DFT results

Calculations on Nb5Ru4B (P-1) with r²SCAN yield a volumetric mass density of 9.80 g/cm³, an energy relative to competing phases of 43 meV/atom, a cohesive energy of 6.73 eV per atom and a density of states at the Fermi level of 0.68 per eV per atom.
Calculations on MnPt2 (I41/amd, #141) with r²SCAN yield a volumetric mass density of 16.51 g/cm³, an energy relative to competing phases of 1 meV/atom, a cohesive energy of 5.46 eV per atom and a density of states at the Fermi level of 0.35 per eV per atom.
Calculations on BeB2O4 (Pc) with r²SCAN yield a volumetric mass density of 3.20 g/cm³, an energy relative to competing phases of 37 meV/atom and a cohesive energy of 6.60 eV per atom.
Calculations on Cs2NaOsO6 (Fmm2, #42) with r²SCAN yield a volumetric mass density of 5.62 g/cm³, an energy relative to competing phases of 57 meV/atom and a cohesive energy of 4.15 eV per atom.
Calculations on Al3B2 (P3) with r²SCAN yield a volumetric mass density of 2.79 g/cm³, an energy relative to competing phases of 46 meV/atom, a cohesive energy of 4.62 eV per atom and a density of states at the Fermi level of 0.26 per eV per atom.
With r²SCAN, we obtain for NaBe3AlC2H2 (P63mc) a volumetric mass density of 2.08 g/cm³ and a cohesive energy of 4.18 eV per atom.
Calculations on BaY2Te4 (Pnma, #62) with r²SCAN yield a volumetric mass density of 5.44 g/cm³, an energy relative to competing phases of -33 meV/atom and a cohesive energy of 4.62 eV per atom.
Calculations on ordered Ba0.4Ca0.6O (P21/m, #11) with r²SCAN yield a volumetric mass density of 4.79 g/cm³, an energy relative to competing phases of 39 meV/atom and a cohesive energy of 5.45 eV per atom.
With GGA-PBEsol, we obtain for Co20Al3B6 (Fm-3m, #225) a volumetric mass density of 7.99 g/cm³, an energy relative to competing phases of 2 meV/atom and a density of states at the Fermi level of 0.94 per eV per atom.
Calculations on Sn2Sb2Te5 (C2/m, #12) with r2SCAN+rVV10 yield a volumetric mass density of 6.29 g/cm³, an energy relative to competing phases of 42 meV/atom, a cohesive energy of 2.94 eV per atom and a density of states at the Fermi level of 0.18 per eV per atom.
Calculations on RuRh2PtAl4 (P4/mmm, #123) with r²SCAN yield a volumetric mass density of 9.45 g/cm³, a cohesive energy of 5.73 eV per atom and a density of states at the Fermi level of 0.238 per eV per atom.
Calculations on ScSiTe3 (R-3, #148) with r²SCAN yield a volumetric mass density of 4.72 g/cm³, an energy relative to competing phases of -30 meV/atom and a cohesive energy of 3.92 eV per atom.
Calculations on LiGa4PbAs3 (P-43m, #215) with r²SCAN yield a volumetric mass density of 5.69 g/cm³, an energy relative to competing phases of 192 meV/atom, a cohesive energy of 2.92 eV per atom and a density of states at the Fermi level of 0.02 per eV per atom.
Calculations on Bi2ScO6 (P-62m) with r²SCAN yield a volumetric mass density of 9.38 g/cm³, an energy relative to competing phases of 278 meV/atom, a cohesive energy of 4.35 eV per atom and a density of states at the Fermi level of 0.22 per eV per atom.
Calculations on CrSn2O6 (P21/c, #14) with r2SCAN+U+rVV10 yield a volumetric mass density of 6.40 g/cm³, an energy relative to competing phases of 50 meV/atom and a density of states at the Fermi level of 0.08 per eV per atom.
With r2SCAN+rVV10, we obtain for TiCoNi2Sb4 (P3m1) a volumetric mass density of 7.87 g/cm³, an energy relative to competing phases of 153 meV/atom, a cohesive energy of 4.11 eV per atom and a density of states at the Fermi level of 0.63 per eV per atom.